Compound & Case & Theory & Remark & Result \\
\hline
clean (110)-oriented tungsten surface & one impact of a neutral 5 eV Cl atom, normal incidence, impact parameters 0.87 Å to top-layer W and 0.84 Å to W at depth 2.1 Å, slab at 0 K, depth measured from the topmost host atom, positive inward & r²SCAN molecular dynamics & the total energy wasn't well conserved; one trajectory, not a mean & E$_{kin}$ of the slab at 1.3 fs 0.00 eV; E$_{kin}$ of the slab at 11.4 fs 0.01 eV; E$_{kin}$ of the slab at 20.9 fs 0.03 eV; E$_{kin}$ of the slab at 32.9 fs 0.30 eV; E$_{kin}$ of the slab at 34.9 fs 0.65 eV; E$_{kin}$ of the slab at 46.4 fs 2.48 eV \\
restructured amorphous Si$_{3}$N$_{4}$ with fluorine and NH & one impact of a neutral 15 eV Ar atom, θ$_{i}$ = 0°, aim point 0.1 Å off the centre of the largest gap between the top atoms, impact parameters 0.24 Å to H (1.7 Å below the top) and 0.37 Å to N (2.5 Å below the top), T = 0 K, depth zero at the host's topmost atom and positive inward & r²SCAN molecular dynamics & the total energy wasn't well conserved; one trajectory, not a mean; a learned potential made the glass & E$_{kin}$ of the slab at 57.1 fs 4.36 eV; E$_{kin}$ of the slab at 79.5 fs 3.90 eV; E$_{kin}$ of the slab at 117.5 fs 5.08 eV; E$_{kin}$ of the slab at 172.4 fs 4.50 eV; E$_{kin}$ of the slab at 195 fs 4.44 eV; E$_{kin}$ of the slab at 237.7 fs 4.15 eV \\
free monolayer of h-BN & one impact of a neutral 35 eV Ar atom, incident along the normal, on a line that passes 0.71 Å from B at the top and 0.73 Å from N at the top, slab at 0 K, depths below the host's highest atom, negative above it & r²SCAN molecular dynamics & one trajectory, not a mean & E$_{kin}$ of the slab at 1 fs 0.00 eV; E$_{kin}$ of the slab at 6 fs 0.00 eV; E$_{kin}$ of the slab at 11 fs 0.04 eV; E$_{kin}$ of the slab at 16.4 fs 1.28 eV; E$_{kin}$ of the slab at 21.9 fs 9.64 eV; E$_{kin}$ of the slab at 25.6 fs 17.32 eV \\
unpassivated a-Al$_{2}$O$_{3}$ & one impact of a neutral 35 eV Ar atom, incidence ⊥ surface, O 0.79 Å off the incident axis at depth 0.6 Å, Al 0.88 Å off it at depth 1.2 Å, slab T = 0 K, depth from the top host atom (+ below, − above) & r²SCAN molecular dynamics & one trajectory, not a mean; a learned potential made the glass & E$_{kin}$ of the slab at 42.8 fs 19.17 eV; E$_{kin}$ of the slab at 66.4 fs 14.84 eV; E$_{kin}$ of the slab at 109.7 fs 14.21 eV; E$_{kin}$ of the slab at 130.4 fs 11.90 eV; E$_{kin}$ of the slab at 149.7 fs 12.10 eV; E$_{kin}$ of the slab at 191 fs 12.31 eV \\